| Formula | Space group | System | Functional | Remark | Result | observed |
|---|---|---|---|---|---|---|
| ordered MgMnS₁.₅Se₀.₅ | R3m | - | PET-OMat-S (machine-learned potential) | not the ground state | K0 55 GPa | - |
| VSbO₅ | C2/c | - | HISS | doubtful: the cell is unstable against strain in DFT | G_Hill 28.48 GPa; Young's modulus (Voigt–Reuss–Hill average) 77.98 GPa; Poisson's ratio (Hill) 0.369; longitudinal acoustic velocity (polycrystalline average) 5.702 km/s; transverse acoustic velocity vT in polycrystalline form 2.599 km/s; elastic-constant Debye temperature TD 360.0 K | - |
| CrGa2O4 | P-3m1 | - | LDA | - | near-Fermi-level density of states (DOS, window half-width ≈ 0.2 eV) 0.354 states/eV per atom; DOS spin polarization near EF 54.72 %; largest atomic spin magnetic moment 3.033 μB | - |
| ThSiSe | I4/mmm | +1.5% shear strain between [110] and [001] | HSE06 | without LO-TO splitting | highest Γ-point phonon frequency 326 cm⁻¹ | - |
| RhScBr₆ | C2 | on the lattice of RhAlBr6 | r2SCAN+D3(BJ) | - | computed band gap Eg 1.7 eV | - |
| lanthanum nickel borocarbide | I4/mmm | on the lattice of LaIr2B2C | r2SCAN | - | ⟨dNN⟩ 1.960 Å; Ni-site bond length averaged over the 4 nearest neighbours 2.228 Å | - |
| yttrium oxyiodide | Pmmn | - | rVV10 | without LO-TO splitting | highest Γ-point phonon frequency 497 cm⁻¹ | - |
| BaZnGa | Imm2 | - | PET-OMat-S (machine-learned potential) | - | formation energy -0.3 eV/atom | - |
| TiGaB | P6̄m2 | +1% biaxial strain in the (0001) plane | LDA | - | minimum optical phonon frequency ω_min at the Γ point (imaginary modes negative) 134.7 cm⁻¹ | - |
| Rh₇Al | Fm3̄m | - | PET-MAD-S 1.6 (machine-learned potential) | - | K0 237 GPa | - |
| Cu₃AsSe₄ | P4̄3m | at 0.5 GPa | r2SCAN | - | near-Fermi-level density of states (DOS, window half-width ≈ 0.2 eV) 0.360 states/eV per atom | - |
| ordered InP₀.₁₂₅As₀.₆₂₅Sb₀.₂₅ | R3m | - | PET-OMAD-S+D3(BJ) (machine-learned potential) | - | G_Hill 22.99 GPa; Young's modulus (Voigt–Reuss–Hill average) 60.65 GPa; elastic constant C11 90.91 GPa; elastic constant C12 39.01 GPa; elastic constant C13 35.38 GPa; elastic constant C33 101.4 GPa | - |
| CaSn₂S₃ | P3̄m1 | on the lattice of CaSn2Se3 | PBEsol | - | minimum optical phonon frequency ω_min at the Γ point (imaginary modes negative) -46.38 cm⁻¹ | - |
| CsBe4P3 | P4/mmm | - | PBEsol | without LO-TO splitting | highest Γ-point phonon frequency 609 cm⁻¹ | - |
| InSb₃Se₂Te₄ | R3m | on the lattice of BiSb3Se2Te4 | r2SCAN+D3(BJ) | - | computed band gap Eg 0.3 eV | - |
| half-Heusler TiPtGe | - | - | GW (G0W0 from HSE06) | - | computed minimum direct band gap 2.360 eV | - |
| BeZn₂Te₃ | P3m1 | - | r2SCAN+rVV10 | doubtful: it includes the strain energy of another functional's geometry | formation energy -0.5 eV/atom | - |
| hafnium disulphide | C2/m | - | rVV10 | - | cell volume per atom 23 Å³ per atom | - |
| InScO₂ | R3̄m | - | SG4 | - | minimum optical phonon frequency ω_min at the Γ point (imaginary modes negative) 96.21 cm⁻¹ | - |
| HgGa7 | Fm-3m | - | r2SCAN | - | formation energy 0.2 eV/atom | - |
| stibnite-type bismuth(III) sulfide | - | +1.5% biaxial strain in the (100) plane | sX-LDA | - | computed band gap Eg 1.7 eV | unstrained Bi2S3 (Pnma): band gap 1.3 eV (direct) |
| Ag₂Si | Immm | - | r2SCAN | - | near-Fermi-level density of states (DOS, window half-width ≈ 0.2 eV) 0.264 states/eV per atom; mean Fermi velocity ⟨vF⟩ 9.562 10⁵ m/s | - |
| ordered BeAs₀.₅P₃.₅ | P1 | - | PET-OMAD-S (machine-learned potential) | - | cell volume per atom 17 Å³ per atom | - |
| La₂Ag₃AuSi₄ | C222 | - | r2SCAN+SOC | - | cell volume per atom 20 Å³ per atom | - |